First-principles data

IrLiRb2Br6 (P-3m1, No. 164), biaxially strained by -2.4% in the (11-20) plane / r²SCAN / strain perpendicular to the (11-20) plane 1.258 %
15R-silicon carbide, biaxially strained by +1.6% in the (11-20) plane / HSE / strain perpendicular to the (11-20) plane -0.468 %
CdLiNaO2 (P3m1, No. 156), biaxially strained by -3% in the (11-20) plane / r²SCAN / strain perpendicular to the (11-20) plane 2.390 %
SnLaRbBr6 (P312, No. 149), biaxially strained by +1% in the (11-20) plane / r²SCAN / strain perpendicular to the (11-20) plane -1.106 %
wurtzite beryllium oxide (P63mc, No. 186), biaxially strained by -1.5% in the (11-20) plane / r²SCAN / strain perpendicular to the (11-20) plane 0.753 %
SrLiP (P-6m2, No. 187), biaxially strained by +1.2% in the (11-20) plane / HSE / strain perpendicular to the (11-20) plane -0.414 %
CuLaMgP2 (P3m1, No. 156), biaxially strained by -1.6% in the (11-20) plane / r²SCAN / strain perpendicular to the (11-20) plane 1.072 %
corundum vanadium sesquioxide (R-3c, No. 167), biaxially strained by +1% in the (11-20) plane / GGA-PBEsol / strain perpendicular to the (11-20) plane -0.977 %
Al3CuNiCo (P3m1, No. 156), biaxially strained by +1.6% in the (11-20) plane / r²SCAN / strain perpendicular to the (11-20) plane -0.999 %
Hf2Mn3Ir (R-3m), -3% biaxial strain in the (11-20) plane / r²SCAN (remark: not the ground state) / strain perpendicular to the (11-20) plane 0.625 %
SrBaAsI (R3m, No. 160), biaxially strained by +1.6% in the (11-20) plane / HSE / strain perpendicular to the (11-20) plane -0.932 %
RuLiF6 (P312, No. 149), biaxially strained by +1% in the (11-20) plane / HSE / strain perpendicular to the (11-20) plane -0.561 %
Al5Ga2P4Sb3 (R3m, No. 160), biaxially strained by +1.5% in the (11-20) plane / r²SCAN / strain perpendicular to the (11-20) plane -0.795 %
Al4In2P3Sb3 (P3m1, No. 156), biaxially strained by -1% in the (11-20) plane / r²SCAN / strain perpendicular to the (11-20) plane 0.717 %
SnGaTi4 (P-6m2, No. 187), biaxially strained by -3% in the (11-20) plane / r²SCAN / strain perpendicular to the (11-20) plane 2.023 %
ZrMgTeO6 (P312, No. 149), biaxially strained by +2% in the (11-20) plane / HSE / strain perpendicular to the (11-20) plane -1.468 %
PtSi4C4Sn (P3m1, No. 156), biaxially strained by +0.5% in the (11-20) plane / r²SCAN / strain perpendicular to the (11-20) plane -0.295 %
Ta2Nb2CN (P3m1), +1% biaxial strain in the (11-20) plane / r²SCAN / strain perpendicular to the (11-20) plane -0.698 %
wurtzite beryllium selenide, biaxially strained by -1.5% in the (11-20) plane / r²SCAN / strain perpendicular to the (11-20) plane 0.788 %
niobium gallium carbide MAX phase, biaxially strained by +1.2% in the (11-20) plane / r²SCAN / strain perpendicular to the (11-20) plane -0.867 %
Al2PtHf6 (P-62m, No. 189), biaxially strained by -3% in the (11-20) plane / r²SCAN / strain perpendicular to the (11-20) plane 2.513 %
wurtzite beryllium sulfide, biaxially strained by -1.5% in the (11-20) plane / r²SCAN / strain perpendicular to the (11-20) plane 0.779 %
wurtzite cadmium telluride (P63mc, No. 186), biaxially strained by +2% in the (11-20) plane / HSE / strain perpendicular to the (11-20) plane -1.780 %
calcite-type zinc carbonate, biaxially strained by -1% in the (11-20) plane / r²SCAN / strain perpendicular to the (11-20) plane 0.780 %